| compound | symmetry | case | functional | remark | result |
|---|---|---|---|---|---|
| diamond cubic Si | Fd-3m | C on Si's site next to interstitial Cl, net spin 0 μB at charge +1 and 1 μB at charge 0 | HISS | such values missed their lab check | vertical absorption energy for exciting an electron from the defect at charge 0 to the conduction band 0.49 eV; E$_{em}$^vert (h⁺ capture, initial q = 0) 0.94 eV |
| ordered Hf$_{0.5}$Zr$_{0.5}$O$_2$ | #7 | Hf-site Si (Si$_\text{Hf}$), net spin 0 μB at charge 0 and 1 μB at charge -1, in a metastable form at charge -1 | DD-r2SCAN | it has rearranged away from the named sites; such values missed their lab check | vertical absorption energy for exciting an electron from the defect at charge -1 to the conduction band 1.79 eV |
| quartz (SiO$_2$) | #154 | F-C pair (F$_\text{i}$–C$_\text{Si}$), net spin 1 μB at charge -2 and 0 μB at charge -3 | r2SCAN meta-GGA | it has rearranged away from the named sites; the pair isn't bound at some charges; an unsure charge correction; such energies were too low in their lab check | vertical absorption energy for exciting an electron from the defect at charge -3 to the conduction band 3.40 eV; E$_{em}$^vert (h⁺ capture, initial q = -3) 3.21 eV |
| cubic Y$_2$O$_3$ | - | O-site N (N$_\text{O}$), net spin 0 μB at charge +1 and 1 μB at charge 0 | DD-r2SCAN | one charge is never the lowest (negative U); the spin is unsure; a lower electronic state was found; the host also self-traps holes; such values missed their lab check | vertical absorption energy for exciting a valence band electron to the defect at charge +1 6.53 eV |
| hexagonal La$_2$O$_3$ | #164 | O-site C (C$_\text{O}$), net spin 1 μB at charge +1 and 2 μB at charge 0, in a metastable form at charge 0 | HSE06 hybrid DFT | one charge is never the lowest (negative U); such energies were too low in their lab check | vertical absorption energy for exciting an electron from the defect at charge 0 to the conduction band 1.97 eV |
| bixbyite In$_2$O$_3$ | #206 | O-site Te (Te$_\text{O}$), net spin 1 μB at charge +1 and 0 μB at charge 0 | HISS | one charge is never the lowest (negative U); such values missed their lab check | vertical absorption energy for exciting an electron from the defect at charge 0 to the conduction band 2.27 eV |
| monoclinic HfO2 | P21/c | Ti on Hf's site next to interstitial H, net spin 1 μB at charge -2 and 2 μB at charge -3 | HISS | the pair isn't bound at some charges; such values missed their lab check | vertical absorption energy for exciting an electron from the defect at charge -3 to the conduction band 1.63 eV |
| CuAu-type In$_{0.5}$Ga$_{0.5}$As | - | Ga-site Cr (Cr$_\text{Ga}$), net spin 3 μB at charge 0 and 4 μB at charge -1 | DD-r2SCAN | such values missed their lab check | vertical absorption energy for exciting an electron from the defect at charge -1 to the conduction band 0.27 eV; E$_{em}$^vert (h⁺ capture, initial q = -1) 0.38 eV |
| monoclinic ZrO$_2$ | - | O-site Se (Se$_\text{O}$), on the O site with 4 Zr neighbours at a mean 2.21 Å, net spin 0 μB at charge +6 and 1 μB at charge +5, in a metastable form at charge +6 | HSE06 hybrid DFT | it has rearranged away from the named sites; one charge is never the lowest (negative U); an unsure charge correction; the host also self-traps holes; such energies were too low in their lab check | vertical absorption energy for exciting a valence band electron to the defect at charge +6 4.00 eV |
| wurtzite GaN | - | vacancy-Ca pair (V$_\text{Ga}$–Ca$_\text{Ga}$), net spin 1 μB at charge -1 and 2 μB at charge -2, in a metastable form at charge -2 | r2SCAN meta-GGA | one charge is never the lowest (negative U); the pair isn't bound at some charges; one charge would lose its carrier to a band; such energies were too low in their lab check | vertical absorption energy for exciting an electron from the defect at charge -2 to the conduction band 0.81 eV; E$_{em}$^vert (h⁺ capture, initial q = -2) 1.56 eV |
| beta-Si$_3$N$_4$ | - | C-B pair (C$_\text{Si}$–B$_\text{Si}$), net spin 1 μB at charge -2 and 0 μB at charge -3 | HISS | the pair isn't bound at some charges; such values missed their lab check | vertical absorption energy for exciting an electron from the defect at charge -3 to the conduction band 4.18 eV; E$_{em}$^vert (h⁺ capture, initial q = -3) 2.44 eV |
| wurtzite AlN | P63mc | Si on Al's site next to a vacancy of N, net spin 0 μB at charge -2 and 1 μB at charge -3 | HSE06 hybrid DFT | one charge is never the lowest (negative U); such energies were too low in their lab check | vertical absorption energy for exciting an electron from the defect at charge -3 to the conduction band 1.52 eV; E$_{em}$^vert (h⁺ capture, initial q = -3) 4.07 eV |
| rutile TiO2 | P42/mnm | Tc on Ti's site, net spin 3 μB at charge 0 and 2 μB at charge -1 | r2SCAN meta-GGA | one charge would lose its carrier to a band; depends on the cell's size; such energies were too low in their lab check | vertical absorption energy for exciting an electron from the defect at charge -1 to the conduction band 0.73 eV |